First-principles data

Calculations on monoclinic RbAuH2S2 [Pm, No. 6] with DFT (PBEsol) yield an E_f of -0.37 eV/atom.
With HSE06 hybrid DFT, we obtain for tetragonal V6CoSi7 [P4/mmm, No. 123] an E_f of -0.32 eV/atom.
Calculations on monoclinic Ti2CN [C2/m, No. 12] with r2SCAN meta-GGA yield an E_f of -1.55 eV/atom.
Calculations on monoclinic YLuGe2O7 [C2, No. 5] with r2SCAN meta-GGA yield an E_f of -2.86 eV/atom.
With DFT (PBEsol), we obtain for tetragonal HfPdAu [I4mm, No. 107] an E_f of -0.80 eV/atom.
Calculations on rhombohedral ordered AlP0.8As0.2 [R-3m, No. 166] with r²SCAN+SOC (remark: doubtful: it includes the strain energy of another functional's geometry) yield an E_f of -0.36 eV/atom.
With PET-OMat-S (machine-learned potential), we obtain for tetragonal SrPb2SnTe4 [P4/mmm, No. 123] an E_f of -0.71 eV/atom.
With DFT (PBEsol), we obtain for trigonal MgHg4Zn3Te8 [P3m1, No. 156] an E_f of -0.30 eV/atom.
Calculations on triclinic ZrTa3Pt2Ge4 [P-1, No. 2] with r²SCAN+D3(BJ)-ATM (remark: doubtful: it includes the strain energy of another functional's geometry) yield an E_f of -0.47 eV/atom.
With r²SCAN+D3(BJ), we obtain for HfZrV2C2N2 [C2/m] (remark: doubtful: it includes the strain energy of another functional's geometry) an E_f of -1.12 eV/atom.
Calculations on tetragonal LaAu4Ge3 [P4/mmm, No. 123] with PET-OMat-S (machine-learned potential) yield an E_f of -0.39 eV/atom.
With vdW-DF-cx, we obtain for cubic TiFe5 [F-43m, No. 216] (remark: doubtful: it includes the strain energy of another functional's geometry) an E_f of -0.11 eV/atom.
Calculations on tetragonal Zr4Ni4LiAg [P4/mnc, No. 128] with PET-OMat-S (machine-learned potential) yield an E_f of -0.34 eV/atom.
With SevenNet-l3i5+D3(BJ) (machine-learned potential), we obtain for rhombohedral bismuth scandium oxide [R3m, No. 160] an E_f of -2.35 eV/atom.
Calculations on orthorhombic TiIrO4 [Pmmm, No. 47] with DFT (PBEsol) yield an E_f of -1.96 eV/atom.
With RPA@PBEsol, we obtain for tetragonal CoNiCu3Al5 [P4mm, No. 99] (remark: doubtful: it includes the strain energy of another functional's geometry) an E_f of -0.35 eV/atom.